Simulation summary

LAK on r²SCAN geometries gives a Ga atom (neighbours O at 1.79, 1.80 and 1.85 Å; H at 1.68 Å; nearest metal Zn at 2.96 Å; 1.64 Å from the defect) at an O vacancy holding one H (charge +1; as H on metal; the missing O was bonded to 2 In, 1 Ga and 1 Zn; nearest metals Ga at 1.6 Å, Zn at 2.0 Å, In at 2.2 Å, In at 2.6 Å and Zn at 3.3 Å) in a-InGaZnO4 cooled at a rate of 3 × 10¹² K/s (remark: such values missed their lab check; a learned potential made the glass) a quadrupole coupling C_Q of ⁷¹Ga of 21.7 MHz and a field-gradient asymmetry η of 0.82.